DFT results

| Compound | Symmetry | System | Functional | Remark | Result |
|---|---|---|---|---|---|
| LiLa2FeO6 | R-3 | - | PBEsol+DMFT | not the ground state | maximum PM-phase persistent d-shell moment 2.840 μ_B; maximum instantaneous local moment of a d shell 3.107 μ_B |
| (001)-oriented V2MoGe6 surface | C222 | 6.6 Å thick film | PBEsol+DMFT | - | maximum PM-phase persistent d-shell moment 1.548 μ_B; maximum instantaneous local moment of a d shell 2.413 μ_B; ratio of the quasiparticle effective mass to the band mass 2.160 |
| (001)-oriented Ca3FeN3 surface | Cmcm | 9.9 Å thick film | PBEsol+DMFT | - | maximum PM-phase persistent d-shell moment 2.713 μ_B; maximum instantaneous local moment of a d shell 2.978 μ_B |
| ScNi4Au | F-43m | neutral vacancy on the Ni sublattice, 24 atoms per supercell | PBEsol+DMFT | - | maximum PM-phase persistent d-shell moment 0.209 μ_B; maximum instantaneous local moment of a d shell 1.013 μ_B |
| MnO2 | Pnnm | neutral vacancy on the O sublattice, 24 atoms per supercell | PBEsol+DMFT | - | maximum PM-phase persistent d-shell moment 3.666 μ_B; maximum instantaneous local moment of a d shell 3.792 μ_B |
| ZrFe6P4 | P-6m2 | - | PBEsol+DMFT | - | maximum PM-phase persistent d-shell moment 0.220 μ_B; maximum instantaneous local moment of a d shell 1.681 μ_B |
| RhNi3 | P63/mmc | - | PBEsol+DMFT | - | maximum PM-phase persistent d-shell moment 0.293 μ_B; maximum instantaneous local moment of a d shell 1.234 μ_B; ratio of the quasiparticle effective mass to the band mass 1.857 |
| LiCa2RuO6 | P21/c | - | PBEsol+DMFT | - | maximum PM-phase persistent d-shell moment 0.532 μ_B; maximum instantaneous local moment of a d shell 1.756 μ_B |
| La2ZrRuAs2O2 | P-4m2 | - | PBEsol+DMFT | - | maximum PM-phase persistent d-shell moment 0.205 μ_B; maximum instantaneous local moment of a d shell 1.538 μ_B; ratio of the quasiparticle effective mass to the band mass 1.179 |
| zinc-blende ZnS | F-43m | substitutional Rh impurity at the Zn site, 3.7% Rh doping | PBEsol+DMFT | - | maximum PM-phase persistent d-shell moment 2.300 μ_B; maximum instantaneous local moment of a d shell 2.417 μ_B |
| γ′-Ni3Al | Pm-3m | substitutional Pb impurity at the Ni site, 16.7% Pb doping | PBEsol+DMFT | - | maximum PM-phase persistent d-shell moment 0.095 μ_B; maximum instantaneous local moment of a d shell 0.999 μ_B |
| VMo2S4 | P-1 | - | PBEsol+DMFT | - | maximum PM-phase persistent d-shell moment 2.065 μ_B; maximum instantaneous local moment of a d shell 2.527 μ_B |
| Fe3Al | Fm-3m | Cd substituting for Fe (next to 8 Fe), 1 in 24 | PBEsol+DMFT | - | maximum PM-phase persistent d-shell moment 2.274 μ_B; maximum instantaneous local moment of a d shell 2.581 μ_B |
| BaMnN3 | Cmcm | - | PBEsol+DMFT | - | maximum PM-phase persistent d-shell moment 0.312 μ_B; maximum instantaneous local moment of a d shell 1.930 μ_B; ratio of the quasiparticle effective mass to the band mass 1.309 |
| ordered WVS3.5Se0.5 | P3m1 | neutral vacancy on the vanadium sublattice (next to 6 S), 36 atoms per supercell | PBEsol+DMFT | - | maximum PM-phase persistent d-shell moment 0.486 μ_B; maximum instantaneous local moment of a d shell 1.832 μ_B |
| Co2Pt2PdNi | P4mm | substitutional Ru impurity at the Co site (next to 4 Co and 8 Pt), 25% Ru doping | PBEsol+DMFT | - | maximum PM-phase persistent d-shell moment 1.616 μ_B; maximum instantaneous local moment of a d shell 1.890 μ_B |
| NbMnFeAl | F-43m | - | PBEsol+DMFT | - | maximum PM-phase persistent d-shell moment 0.818 μ_B; maximum instantaneous local moment of a d shell 2.006 μ_B |
| BaCrS3 | P63/mmc | Al substituting for Cr, 1 in 6 | PBEsol+DMFT | - | maximum PM-phase persistent d-shell moment 1.878 μ_B; maximum instantaneous local moment of a d shell 2.522 μ_B |
| CrCu3Se4 | P-43m | substitutional Fe impurity at the Cr site, 1/4 substitution | PBEsol+DMFT | - | maximum PM-phase persistent d-shell moment 2.677 μ_B; maximum instantaneous local moment of a d shell 2.909 μ_B |
| (100)-oriented ScRh2Si surface | I4/mmm | 8.2 Å thick film | PBEsol+DMFT | - | maximum PM-phase persistent d-shell moment 0.048 μ_B; maximum instantaneous local moment of a d shell 1.174 μ_B; ratio of the quasiparticle effective mass to the band mass 1.062 |
| SrCo2Ga2 | I4/mmm | (100) surface, 6.2 Å film | PBEsol+DMFT | - | maximum PM-phase persistent d-shell moment 0.715 μ_B; maximum instantaneous local moment of a d shell 1.535 μ_B; ratio of the quasiparticle effective mass to the band mass 2.388 |
| Nb8CN3 | P-3m1 | substitutional Cl impurity at the N site (site 2 of 2), 1/12 substitution | PBEsol+DMFT | - | maximum PM-phase persistent d-shell moment 0.097 μ_B; maximum instantaneous local moment of a d shell 1.697 μ_B |
| Mg2NiAg | Fm-3m | (110) surface, 6.7 Å film | PBEsol+DMFT | - | maximum PM-phase persistent d-shell moment 0.070 μ_B; maximum instantaneous local moment of a d shell 0.844 μ_B; ratio of the quasiparticle effective mass to the band mass 1.147 |
| CrAl7 | Fm-3m | neutral Al-on-Cr antisite, 32-atom cell | PBEsol+DMFT | - | maximum PM-phase persistent d-shell moment 2.961 μ_B; maximum instantaneous local moment of a d shell 3.333 μ_B |